DFT (r2SCAN) run on RbGdTe4 (space group P4/nbm, tetragonal), (100) facet, 13.5 Å film (remark: doubtful: it includes the strain energy of another functional's geometry) finished: surface energy = 0.36 J/m2
DFT (PBEsol) run on Sc2CoAl4Ge2 (space group I4/mmm, tetragonal), (100) facet, 8.0 Å film finished: surface energy = 1.59 J/m2